Computed values

We ran r2SCAN with semicore states on an O atom (bonded to 1 In, 1 Ga and 1 Zn at 1.87 to 2.09 Å) in amorphous InGaZnO4 of low density (5.53 g/cm³) (defect-free, quenched sample 1) (remark: such values missed their lab check; a learned potential made the glass) and found that its ¹⁷O quadrupolar coupling constant C_Q is 3.94 MHz.